Relaxed structures from a DFT study of these cases:
- tetrakis(dimethylamido)hafnium adsorbed on a full inhibitor layer of 1,3-diisopropylimidazol-2-ylidene (bound by IiPr → C9H15N2* + ½ H2; 1.9 per nm²) on bare Ru(0001)
- the reaction Hf(NMe2)4 → C8H23HfN4* + H* (by C-H scission; Hf(NMe2)4 = tetrakis(dimethylamido)hafnium) at a full inhibitor layer of 1,3-diisopropylimidazol-2-ylidene (bound by IiPr → C9H15N2* + ½ H2; 1.9 per nm²) on bare Ru(0001)
- the reaction [C9H15N2]* + Hf(NMe2)4 → NMe2* + [C9H15N2]Hf(NMe2)3* (Hf(NMe2)4 = tetrakis(dimethylamido)hafnium) at a full inhibitor layer of 1,3-diisopropylimidazol-2-ylidene (bound by IiPr → C9H15N2* + ½ H2; 1.9 per nm²) on bare Ru(0001)
- the reaction Hf(NMe2)4 → Hf(NMe2)3* + NMe2* (Hf(NMe2)4 = tetrakis(dimethylamido)hafnium) at a full inhibitor layer of 1,3-diisopropylimidazol-2-ylidene (bound by IiPr → C9H15N2* + ½ H2; 1.9 per nm²) on bare Ru(0001)
- tetrakis(dimethylamido)hafnium adsorbed on a full inhibitor layer of 1,3-diisopropylimidazol-2-ylidene (bound by IiPr → C9H15N2* + ½ H2; 1.9 per nm²), less one molecule per cell, on bare Ru(0001)
- the reaction Hf(NMe2)4 → C8H23HfN4* + H* (by C-H scission; Hf(NMe2)4 = tetrakis(dimethylamido)hafnium) at a full inhibitor layer of 1,3-diisopropylimidazol-2-ylidene (bound by IiPr → C9H15N2* + ½ H2; 1.9 per nm²), less one molecule per cell, on bare Ru(0001)

They can include metastable forms and reference structures, such as a clean host or a free molecule. Learned potentials proposed many of the starting structures, and made any amorphous part.

A slab (C35H69HfN10Ru100), relaxed in r2SCAN+rVV10 with the first 50 atoms held:
215
Lattice="13.485 0 0 -6.7425 11.6784 0 0 0 30" pbc="T T F"
Ru 0 1.557 6
Ru 2.697 1.557 6
Ru 5.394 1.557 6
Ru 8.091 1.557 6
Ru 10.788 1.557 6
Ru -1.349 3.893 6
Ru 1.348 3.893 6
Ru 4.045 3.893 6
Ru 6.742 3.893 6
Ru 9.439 3.893 6
Ru -2.697 6.229 6
Ru 0 6.229 6
Ru 2.697 6.229 6
Ru 5.394 6.229 6
Ru 8.091 6.229 6
Ru -4.046 8.564 6
Ru -1.349 8.564 6
Ru 1.348 8.564 6
Ru 4.045 8.564 6
Ru 6.742 8.564 6
Ru -5.394 10.9 6
Ru -2.697 10.9 6
Ru 0 10.9 6
Ru 2.697 10.9 6
Ru 5.394 10.9 6
Ru 1.348 0.779 8.126
Ru 4.045 0.779 8.126
Ru 6.742 0.779 8.126
Ru 9.439 0.779 8.126
Ru 12.136 0.779 8.126
Ru 0 3.114 8.126
Ru 2.697 3.114 8.126
Ru 5.394 3.114 8.126
Ru 8.091 3.114 8.126
Ru 10.788 3.114 8.126
Ru -1.349 5.45 8.126
Ru 1.348 5.45 8.126
Ru 4.045 5.45 8.126
Ru 6.742 5.45 8.126
Ru 9.439 5.45 8.126
Ru -2.697 7.786 8.126
Ru 0 7.786 8.126
Ru 2.697 7.786 8.126
Ru 5.394 7.786 8.126
Ru 8.091 7.786 8.126
Ru -4.046 10.121 8.126
Ru -1.349 10.121 8.126
Ru 1.348 10.121 8.126
Ru 4.045 10.121 8.126
Ru 6.742 10.121 8.126
Ru 8.071 1.568 10.209
Ru 10.814 1.566 10.224
Ru 6.732 3.894 10.235
Ru 9.455 3.886 10.245
Ru -2.683 6.217 10.242
Ru 0.003 6.222 10.249
Ru 2.702 6.235 10.25
Ru 8.091 6.228 10.241
Ru -4.062 8.574 10.238
Ru -1.35 8.572 10.237
Ru 1.343 8.551 10.24
Ru 4.049 8.563 10.229
Ru 6.735 8.567 10.237
Ru -5.403 10.895 10.245
Ru 2.702 10.881 10.23
Ru 5.402 10.887 10.246
Ru 5.4 1.542 10.275
Ru 0.008 1.566 10.26
Ru 2.708 1.567 10.259
Ru -1.363 3.879 10.261
Ru 1.352 3.89 10.258
Ru 4.034 3.901 10.268
Ru 5.39 6.23 10.255
Ru -2.69 10.906 10.263
Ru -0.01 10.91 10.266
Ru 9.465 0.739 12.221
Ru 1.358 0.838 12.344
Ru 4.076 0.812 12.329
Ru 12.156 0.788 12.274
Ru -0.004 3.103 12.292
Ru 2.699 3.106 12.305
Ru 5.373 3.14 12.295
Ru 8.06 3.174 12.296
Ru -1.357 5.419 12.29
Ru 9.445 5.427 12.263
Ru 6.73 5.462 12.271
Ru 8.135 7.713 12.33
Ru -2.718 7.787 12.278
Ru -0.034 7.806 12.32
Ru 2.682 7.811 12.339
Ru 5.447 7.809 12.279
Ru -3.999 10.105 12.347
Ru -1.32 10.132 12.307
Ru 1.361 10.085 12.269
Ru 4.054 10.117 12.346
Ru 1.316 5.428 12.379
Ru 4.108 5.443 12.385
Ru 6.743 10.085 12.393
Ru 6.781 0.777 12.507
Ru 10.799 3.05 12.56
H 5.444 0 13.447
C 8.194 1.499 13.942
C 2.577 6.552 13.92
C -5.477 10.654 13.88
C -4.181 7.493 14.142
H -3.033 7.555 14.166
N 9.455 0.872 14.285
C 10.471 1.901 14.433
N 8.36 2.891 14.364
C 9.795 3.172 14.436
C 0.037 7.985 14.45
N 1.303 0.307 14.493
H -1.316 5.472 14.483
N 1.427 5.904 14.535
N -4.37 9.942 14.513
C 3.857 10.338 14.474
H 5.597 3.473 14.613
N 3.743 5.962 14.577
H 9.131 6.515 14.624
H 4.796 7.743 14.578
H 12.76 0.431 14.681
H 0.807 8.731 14.683
H 1.786 10.8 14.73
H 6.457 5.992 14.846
H -0.908 8.39 14.83
H 3.608 9.342 14.833
H 4.819 10.597 14.922
H 0.127 2.701 14.967
C 2.76 11.242 14.992
H 11.292 1.659 15.088
H 10.068 3.992 15.092
C -4.609 8.588 15.108
C 2.552 0.413 15.169
C 0.338 6.709 15.199
H 7.79 8.53 15.237
C -3.594 10.894 15.211
H 6.053 1.91 15.314
C 4.601 6.948 15.316
C 0.12 0.592 15.361
C 6.13 2.99 15.447
H 7.651 4.508 15.397
C 1.933 4.871 15.357
C 3.264 4.901 15.384
C -0.885 5.842 15.432
H 2.92 1.373 15.497
C 7.575 3.423 15.51
H -2.613 10.632 15.582
C 5.915 6.339 15.733
C 0.139 2.026 15.831
H 1.266 4.187 15.842
H 3.94 4.242 15.896
H -1.656 6.435 15.927
H -0.681 4.963 16.048
H -0.361 11.083 16.063
H 0.762 6.953 16.191
H 6.522 7.099 16.229
H 2.872 7.91 16.218
H 6.738 10.26 16.163
H 1.026 2.221 16.441
H 5.637 3.266 16.382
H 5.777 5.513 16.435
H -2.841 8.518 16.363
H -0.734 2.231 16.456
C 3.853 7.529 16.511
C -3.929 8.462 16.467
C 6.783 11.29 16.523
C 2.816 11.429 16.508
H 10.38 0.412 16.798
H 8.624 0.149 16.903
C 8.169 3.027 16.861
H 9.242 3.214 16.926
H -4.181 7.487 16.891
H 4.428 8.358 16.928
H -0.174 9.397 16.854
C -0.556 10.409 16.894
H 2.983 10.457 16.976
H 7.993 1.972 17.066
H 5.881 11.482 17.108
H 4.403 0.741 17.154
H -4.246 9.238 17.169
H -5.836 11.4 17.18
H 3.716 6.775 17.291
H 7.676 3.61 17.644
H 5.954 1.189 17.883
C 5.086 0.528 17.983
N -1.238 10.811 17.979
H -0.183 6.783 18.085
H -1.84 7.378 18.233
C -0.972 7.025 18.809
H 4.579 0.773 18.921
H -5.355 10.004 19.052
H -1.274 6.089 19.303
H 8.629 7.628 19.476
H -4.201 11.236 19.576
Hf -1.655 9.707 19.733
H 1.482 7.432 19.842
N -0.541 8.03 19.762
C -4.64 10.269 19.845
N -3.615 9.258 20.007
H 0.728 11.123 20.209
C -4.194 7.961 20.291
H -3.413 7.21 20.422
C 0.627 7.624 20.507
H -5.217 10.414 20.771
H 6.957 0.906 21.06
H 0.442 6.7 21.074
C 0.235 11.486 21.12
H 8.688 7.983 21.21
H 0.915 8.401 21.218
N -1.099 10.929 21.243
H 0.874 11.212 21.971
H 4.852 0.822 22.415
C -1.794 11.404 22.416
H -2.795 10.973 22.463
H -1.263 11.129 23.34

A slab (C35H69HfN10Ru100, net moment 0.9 μB), relaxed in r2SCAN+rVV10 with the first 50 atoms held:
215
Lattice="13.485 0 0 -6.7425 11.6784 0 0 0 30" pbc="T T F"
Ru 0 1.557 6
Ru 2.697 1.557 6
Ru 5.394 1.557 6
Ru 8.091 1.557 6
Ru 10.788 1.557 6
Ru -1.349 3.893 6
Ru 1.348 3.893 6
Ru 4.045 3.893 6
Ru 6.742 3.893 6
Ru 9.439 3.893 6
Ru -2.697 6.229 6
Ru 0 6.229 6
Ru 2.697 6.229 6
Ru 5.394 6.229 6
Ru 8.091 6.229 6
Ru -4.046 8.564 6
Ru -1.349 8.564 6
Ru 1.348 8.564 6
Ru 4.045 8.564 6
Ru 6.742 8.564 6
Ru -5.394 10.9 6
Ru -2.697 10.9 6
Ru 0 10.9 6
Ru 2.697 10.9 6
Ru 5.394 10.9 6
Ru 1.348 0.779 8.126
Ru 4.045 0.779 8.126
Ru 6.742 0.779 8.126
Ru 9.439 0.779 8.126
Ru 12.136 0.779 8.126
Ru 0 3.114 8.126
Ru 2.697 3.114 8.126
Ru 5.394 3.114 8.126
Ru 8.091 3.114 8.126
Ru 10.788 3.114 8.126
Ru -1.349 5.45 8.126
Ru 1.348 5.45 8.126
Ru 4.045 5.45 8.126
Ru 6.742 5.45 8.126
Ru 9.439 5.45 8.126
Ru -2.697 7.786 8.126
Ru 0 7.786 8.126
Ru 2.697 7.786 8.126
Ru 5.394 7.786 8.126
Ru 8.091 7.786 8.126
Ru -4.046 10.121 8.126
Ru -1.349 10.121 8.126
Ru 1.348 10.121 8.126
Ru 4.045 10.121 8.126
Ru 6.742 10.121 8.126
Ru 8.071 1.568 10.208
Ru 10.813 1.566 10.226
Ru 6.731 3.895 10.235
Ru 9.456 3.887 10.244
Ru -2.684 6.217 10.242
Ru 0.004 6.222 10.25
Ru 8.091 6.229 10.243
Ru -4.063 8.574 10.238
Ru -1.35 8.572 10.237
Ru 1.342 8.551 10.239
Ru 4.049 8.564 10.228
Ru 6.736 8.566 10.237
Ru -5.404 10.894 10.245
Ru 2.702 10.882 10.231
Ru 5.403 10.887 10.245
Ru 5.399 1.542 10.277
Ru 0.007 1.567 10.26
Ru 2.708 1.567 10.259
Ru -1.362 3.878 10.262
Ru 1.352 3.89 10.26
Ru 4.033 3.9 10.268
Ru 2.703 6.234 10.25
Ru 5.391 6.229 10.254
Ru -2.689 10.908 10.263
Ru -0.009 10.911 10.265
Ru 9.466 0.739 12.226
Ru 1.356 0.838 12.343
Ru 4.075 0.812 12.33
Ru 12.156 0.787 12.275
Ru -0.002 3.102 12.293
Ru 2.698 3.105 12.305
Ru 5.373 3.14 12.296
Ru 8.061 3.174 12.291
Ru -1.356 5.419 12.29
Ru 9.444 5.426 12.263
Ru 6.73 5.464 12.27
Ru 8.136 7.714 12.335
Ru -2.719 7.789 12.275
Ru -0.034 7.81 12.318
Ru 2.68 7.808 12.338
Ru 5.446 7.808 12.279
Ru -3.998 10.104 12.346
Ru -1.318 10.131 12.306
Ru 1.361 10.085 12.269
Ru 4.053 10.117 12.343
Ru 1.316 5.428 12.385
Ru 4.105 5.443 12.381
Ru 6.745 10.083 12.394
Ru 6.784 0.776 12.504
Ru 10.799 3.051 12.559
H 5.445 0.006 13.44
C 8.199 1.492 13.943
C 2.555 6.549 13.922
C -5.47 10.65 13.883
C -4.178 7.499 14.147
H -3.03 7.549 14.162
N 9.463 0.873 14.292
C 10.472 1.909 14.434
N 8.356 2.887 14.356
C 9.789 3.176 14.436
H -1.447 5.638 14.422
C 0.027 7.991 14.45
N 1.304 0.306 14.487
N 1.406 5.907 14.544
N -4.356 9.949 14.512
C 3.861 10.332 14.469
H 5.608 3.596 14.58
N 3.723 5.955 14.575
H 9.13 6.524 14.632
H 4.781 7.734 14.56
H 12.76 0.427 14.69
H 0.814 8.719 14.681
H 6.439 5.965 14.832
H -0.909 8.412 14.832
H 3.603 9.337 14.824
H 1.797 10.808 14.773
H 4.83 10.575 14.91
H 0.143 2.692 14.984
C 2.781 11.245 15.005
H 11.295 1.676 15.089
H 10.053 3.994 15.098
C -4.584 8.598 15.12
C 2.556 0.425 15.155
H 5.983 1.979 15.209
C 0.302 6.705 15.192
C -3.579 10.912 15.198
C 4.591 6.943 15.305
H 7.819 8.542 15.271
C 0.125 0.583 15.365
C 6.106 3.046 15.394
H 7.692 4.496 15.429
C 1.91 4.884 15.378
C 3.241 4.908 15.397
C -0.937 5.852 15.38
H 2.919 1.389 15.475
C 7.567 3.412 15.502
H -2.594 10.666 15.568
C 5.907 6.335 15.717
C 0.149 2.013 15.845
H 1.241 4.218 15.885
H 3.914 4.255 15.921
H -0.741 4.89 15.859
H -0.389 11.607 15.901
H -1.653 6.402 15.995
H 6.721 10.244 16.146
H 0.694 6.933 16.199
H 6.523 7.104 16.186
H 2.867 7.906 16.215
H 5.61 3.295 16.335
H 5.776 5.527 16.44
H -2.791 8.504 16.356
H -0.048 9.846 16.447
H -0.726 2.218 16.468
H 1.033 2.203 16.458
C 3.853 7.532 16.501
C -3.88 8.476 16.469
C 6.793 11.269 16.518
C 2.885 11.436 16.518
C -0.491 10.815 16.635
H 10.479 0.391 16.78
C 8.115 2.937 16.847
H 8.72 0.188 16.94
H 9.199 3.027 16.92
H -4.146 7.513 16.912
H 4.43 8.367 16.904
H 7.84 1.898 17.023
H 3.039 10.46 16.983
H 5.907 11.469 17.123
H -4.174 9.266 17.164
H -5.812 11.352 17.16
H 4.254 0.904 17.269
H 3.728 6.785 17.29
H 7.67 3.54 17.643
N -1.179 10.999 17.797
C 5.011 0.649 18.02
H 5.794 1.417 17.997
H -0.693 6.214 18.136
H 1.402 7.462 18.286
H -2.156 6.862 18.891
H 4.531 0.702 19.006
C -1.074 6.756 19.012
H -4.301 11.036 19.042
N -0.44 8.051 19.14
C 1.004 7.936 19.196
H 1.475 8.921 19.282
H -5.259 9.597 19.414
H 1.117 11.485 19.447
Hf -1.358 9.831 19.481
C -4.485 10.275 19.805
H -0.891 6.119 19.892
H 1.338 7.332 20.053
N -3.265 9.57 20.121
C 0.923 11.562 20.522
H -4.908 10.776 20.689
H 7.607 0.956 20.766
H -4.168 7.764 20.776
N -0.294 10.864 20.881
H 1.801 11.156 21.048
C -3.467 8.539 21.12
H -2.52 8.037 21.357
H -3.864 8.95 22.06
C -0.58 10.973 22.294
H -1.514 10.461 22.54
H 6.056 0.345 22.607
H 0.218 10.532 22.91

A slab (C26H54HfN8Ru100), relaxed in r2SCAN+rVV10 with the first 50 atoms held:
189
Lattice="13.485 0 0 -6.7425 11.6784 0 0 0 27.5" pbc="T T F"
Ru 0 1.557 6
Ru 2.697 1.557 6
Ru 5.394 1.557 6
Ru 8.091 1.557 6
Ru 10.788 1.557 6
Ru -1.349 3.893 6
Ru 1.348 3.893 6
Ru 4.045 3.893 6
Ru 6.742 3.893 6
Ru 9.439 3.893 6
Ru -2.697 6.229 6
Ru 0 6.229 6
Ru 2.697 6.229 6
Ru 5.394 6.229 6
Ru 8.091 6.229 6
Ru -4.046 8.564 6
Ru -1.349 8.564 6
Ru 1.348 8.564 6
Ru 4.045 8.564 6
Ru 6.742 8.564 6
Ru -5.394 10.9 6
Ru -2.697 10.9 6
Ru 0 10.9 6
Ru 2.697 10.9 6
Ru 5.394 10.9 6
Ru 1.348 0.779 8.126
Ru 4.045 0.779 8.126
Ru 6.742 0.779 8.126
Ru 9.439 0.779 8.126
Ru 12.136 0.779 8.126
Ru 0 3.114 8.126
Ru 2.697 3.114 8.126
Ru 5.394 3.114 8.126
Ru 8.091 3.114 8.126
Ru 10.788 3.114 8.126
Ru -1.349 5.45 8.126
Ru 1.348 5.45 8.126
Ru 4.045 5.45 8.126
Ru 6.742 5.45 8.126
Ru 9.439 5.45 8.126
Ru -2.697 7.786 8.126
Ru 0 7.786 8.126
Ru 2.697 7.786 8.126
Ru 5.394 7.786 8.126
Ru 8.091 7.786 8.126
Ru -4.046 10.121 8.126
Ru -1.349 10.121 8.126
Ru 1.348 10.121 8.126
Ru 4.045 10.121 8.126
Ru 6.742 10.121 8.126
Ru 1.352 3.89 10.245
Ru 6.746 3.888 10.243
Ru -2.689 6.225 10.243
Ru 0.006 6.231 10.247
Ru 2.7 6.235 10.246
Ru 5.39 6.223 10.249
Ru 8.089 6.23 10.245
Ru -4.063 8.573 10.248
Ru -1.351 8.568 10.24
Ru 4.043 8.571 10.241
Ru 6.739 8.565 10.239
Ru -5.405 10.899 10.245
Ru -0.001 10.896 10.249
Ru 5.392 10.893 10.243
Ru 0.001 1.559 10.257
Ru 2.696 1.567 10.264
Ru 5.393 1.559 10.266
Ru 8.091 1.556 10.251
Ru 10.78 1.56 10.258
Ru -1.35 3.89 10.251
Ru 4.045 3.894 10.259
Ru 9.441 3.882 10.25
Ru 1.349 8.561 10.252
Ru -2.691 10.906 10.256
Ru 2.7 10.9 10.258
Ru 4.087 0.804 12.309
Ru 6.732 0.772 12.306
Ru 9.434 0.772 12.322
Ru 12.099 0.793 12.285
Ru -0.021 3.115 12.283
Ru 2.708 3.102 12.304
Ru 5.416 3.103 12.3
Ru 8.088 3.113 12.301
Ru 10.801 3.113 12.306
Ru -1.359 5.417 12.29
Ru 6.761 5.425 12.285
Ru 9.437 5.392 12.279
Ru 8.138 7.726 12.335
Ru -2.721 7.793 12.295
Ru -0.016 7.817 12.335
Ru 5.443 7.807 12.284
Ru -4.002 10.13 12.342
Ru 1.358 10.126 12.295
Ru 4.063 10.106 12.298
Ru -1.323 10.151 12.288
Ru 1.327 0.838 12.361
Ru 1.314 5.433 12.357
Ru 4.102 5.434 12.367
Ru 2.712 7.834 12.367
Ru 6.707 10.085 12.395
C 2.693 6.533 13.916
C -5.563 10.713 13.881
C -4.217 7.59 14.161
H -3.063 7.609 14.183
N 1.112 0.35 14.509
H 9.204 0.329 14.522
H 12.527 0.47 14.521
N 1.542 5.874 14.509
N 3.854 5.896 14.52
H 5.17 7.512 14.453
C 0.159 7.975 14.464
N -4.415 10.06 14.502
H -1.263 5.576 14.551
H 9.067 6.625 14.647
H 0.935 8.719 14.66
H 6.482 5.403 14.844
H -0.046 2.747 14.902
H -0.773 8.378 14.878
C -4.616 8.699 15.123
C 2.319 0.518 15.239
C 0.484 6.699 15.212
C 4.848 6.779 15.218
C -3.725 11.057 15.239
C -0.157 0.632 15.265
H 6.927 1.701 15.276
C 2.041 4.792 15.275
C 3.375 4.803 15.283
H 7.79 8.632 15.296
H 5.865 3.091 15.359
H 8.706 3.408 15.413
H 3.573 10.958 15.4
C 9.755 0.224 15.496
H 10.39 3.904 15.459
C -0.743 5.852 15.485
H 10.459 1.056 15.558
H 2.593 1.481 15.639
H 5.223 1.462 15.637
H 0.604 10.809 15.578
H -2.74 10.868 15.635
C -0.206 2.061 15.743
H 1.372 4.085 15.729
H 4.057 4.097 15.726
C 6.053 5.985 15.672
C 6.083 2.122 15.838
H 3.354 8.151 15.94
C 9.448 3.927 16.033
H -0.525 4.927 16.02
H 6.821 6.675 16.028
H 6.31 10.295 15.985
H 9.132 4.982 16.101
H -1.447 6.429 16.087
H -1.196 2.267 16.158
H 0.945 6.947 16.184
C 4.176 7.552 16.339
H -2.805 8.641 16.325
C 6.4 11.305 16.391
H 0.532 2.248 16.53
H 5.817 5.301 16.492
C -3.888 8.587 16.458
C 1.154 10.809 16.534
N 8.842 0.229 16.601
H 1.657 9.835 16.625
H 4.897 8.228 16.803
H -4.118 7.61 16.888
H 5.485 11.537 16.94
H 3.791 6.878 17.11
H -6.245 11.341 17.09
H -4.196 9.357 17.168
N 6.381 2.222 17.253
N 9.58 3.316 17.34
H 0.418 10.877 17.345
H -1.959 4.033 17.746
Hf 8.31 1.79 17.786
H 4.838 3.574 17.812
H 4.394 1.861 17.874
C 5.225 2.567 18.041
C 10.516 4.023 18.181
H 10.223 5.077 18.322
H 5.461 2.547 19.109
H 10.582 3.555 19.166
N 8.432 1.351 19.759
H 2.301 11.032 19.817
H 7.826 3.351 20.02
C 8.775 0.161 20.501
C 8.077 2.463 20.618
H 1.197 11.493 21.127
H 9.631 0.334 21.17
H 7.204 2.24 21.249
H 8.904 2.751 21.284

A slab (C26H54HfN8Ru100), relaxed in r2SCAN+rVV10 with the first 50 atoms held:
189
Lattice="13.485 0 0 -6.7425 11.6784 0 0 0 27.5" pbc="T T F"
Ru 0 1.557 6
Ru 2.697 1.557 6
Ru 5.394 1.557 6
Ru 8.091 1.557 6
Ru 10.788 1.557 6
Ru -1.349 3.893 6
Ru 1.348 3.893 6
Ru 4.045 3.893 6
Ru 6.742 3.893 6
Ru 9.439 3.893 6
Ru -2.697 6.229 6
Ru 0 6.229 6
Ru 2.697 6.229 6
Ru 5.394 6.229 6
Ru 8.091 6.229 6
Ru -4.046 8.564 6
Ru -1.349 8.564 6
Ru 1.348 8.564 6
Ru 4.045 8.564 6
Ru 6.742 8.564 6
Ru -5.394 10.9 6
Ru -2.697 10.9 6
Ru 0 10.9 6
Ru 2.697 10.9 6
Ru 5.394 10.9 6
Ru 1.348 0.779 8.126
Ru 4.045 0.779 8.126
Ru 6.742 0.779 8.126
Ru 9.439 0.779 8.126
Ru 12.136 0.779 8.126
Ru 0 3.114 8.126
Ru 2.697 3.114 8.126
Ru 5.394 3.114 8.126
Ru 8.091 3.114 8.126
Ru 10.788 3.114 8.126
Ru -1.349 5.45 8.126
Ru 1.348 5.45 8.126
Ru 4.045 5.45 8.126
Ru 6.742 5.45 8.126
Ru 9.439 5.45 8.126
Ru -2.697 7.786 8.126
Ru 0 7.786 8.126
Ru 2.697 7.786 8.126
Ru 5.394 7.786 8.126
Ru 8.091 7.786 8.126
Ru -4.046 10.121 8.126
Ru -1.349 10.121 8.126
Ru 1.348 10.121 8.126
Ru 4.045 10.121 8.126
Ru 6.742 10.121 8.126
Ru 1.352 3.889 10.246
Ru 6.745 3.888 10.242
Ru -2.689 6.224 10.243
Ru 0.005 6.231 10.247
Ru 2.7 6.235 10.246
Ru 5.389 6.224 10.249
Ru 8.089 6.23 10.245
Ru -4.063 8.573 10.248
Ru -1.351 8.568 10.24
Ru 4.043 8.571 10.24
Ru 6.738 8.565 10.239
Ru -5.406 10.899 10.244
Ru -0.002 10.897 10.249
Ru 5.392 10.892 10.244
Ru 0.001 1.56 10.256
Ru 2.695 1.566 10.264
Ru 5.393 1.559 10.266
Ru 8.092 1.555 10.25
Ru 10.779 1.559 10.257
Ru -1.349 3.89 10.251
Ru 4.045 3.894 10.259
Ru 9.441 3.883 10.251
Ru 1.349 8.561 10.251
Ru -2.69 10.906 10.255
Ru 2.701 10.901 10.257
Ru 4.086 0.804 12.31
Ru 6.734 0.772 12.307
Ru 9.435 0.773 12.316
Ru 12.096 0.793 12.287
Ru -0.021 3.115 12.284
Ru 2.708 3.102 12.304
Ru 5.416 3.103 12.301
Ru 8.09 3.11 12.302
Ru 10.801 3.111 12.306
Ru -1.359 5.417 12.291
Ru 6.761 5.426 12.285
Ru 9.437 5.392 12.279
Ru 8.138 7.726 12.335
Ru -2.722 7.792 12.295
Ru -0.014 7.819 12.336
Ru 5.443 7.807 12.285
Ru -4.002 10.13 12.341
Ru 1.361 10.128 12.295
Ru 4.063 10.109 12.299
Ru -1.323 10.151 12.287
Ru 1.325 0.838 12.362
Ru 1.313 5.434 12.356
Ru 4.103 5.433 12.366
Ru 2.713 7.834 12.365
Ru 6.707 10.084 12.393
C 2.695 6.535 13.915
C -5.564 10.716 13.879
C -4.214 7.595 14.162
H -3.061 7.611 14.185
H 5.172 7.512 14.45
N 1.105 0.35 14.51
H 12.518 0.441 14.53
H -1.281 5.618 14.545
N 1.543 5.876 14.505
N 3.855 5.897 14.52
C 0.17 7.983 14.465
N -4.413 10.066 14.497
H 9.131 0.152 14.629
H 9.067 6.631 14.649
H 0.946 8.728 14.667
H 6.48 5.401 14.849
H -0.102 2.736 14.903
H -0.763 8.387 14.878
C -4.613 8.705 15.122
C 2.311 0.523 15.24
C 0.488 6.703 15.21
C 4.849 6.781 15.217
C -3.726 11.065 15.234
C -0.166 0.618 15.27
H 6.906 1.652 15.29
H 5.861 3.056 15.323
C 2.041 4.79 15.27
C 3.375 4.802 15.281
H 7.793 8.637 15.294
H 8.752 3.304 15.376
H 10.449 3.758 15.401
C -0.743 5.863 15.478
C 9.685 0.095 15.598
H 10.406 0.915 15.607
H 2.58 1.486 15.644
H 3.494 10.819 15.56
H -2.739 10.88 15.627
H 5.203 1.451 15.687
C -0.239 2.047 15.746
H 1.37 4.082 15.72
H 4.057 4.098 15.725
C 6.054 5.989 15.675
C 6.075 2.107 15.844
H 0.511 10.752 15.759
H 3.36 8.167 15.927
C 9.507 3.836 15.97
H -0.529 4.922 15.984
H 9.219 4.901 15.976
H 6.823 6.68 16.025
H 6.348 10.278 16
H -1.434 6.431 16.104
H -1.229 2.231 16.171
H 0.949 6.945 16.183
C 4.173 7.559 16.334
H -2.802 8.65 16.326
C 6.412 11.292 16.401
H 0.503 2.251 16.526
H 5.818 5.31 16.498
C -3.887 8.597 16.458
N 8.786 0.179 16.717
C 1.068 10.783 16.71
H 4.896 8.228 16.806
H 1.544 9.8 16.844
H -4.12 7.624 16.893
H 5.491 11.503 16.947
H 3.773 6.889 17.099
H -6.236 11.351 17.102
N 6.396 2.267 17.248
H -4.194 9.373 17.163
N 9.615 3.296 17.31
H 0.341 10.908 17.523
H -1.9 3.968 17.689
Hf 8.311 1.816 17.818
H 4.866 3.645 17.785
H 4.419 1.937 17.914
C 5.255 2.646 18.042
C 10.571 4.017 18.115
H 10.314 5.087 18.194
H 5.509 2.664 19.105
H 10.617 3.604 19.125
N 8.368 1.473 19.814
H 7.97 3.535 19.965
H 2.001 11.103 19.975
C 8.561 0.289 20.616
C 8.115 2.656 20.61
H 7.682 0.071 21.241
H 7.211 2.556 21.229
H 9.421 0.393 21.293
H 8.953 2.889 21.283
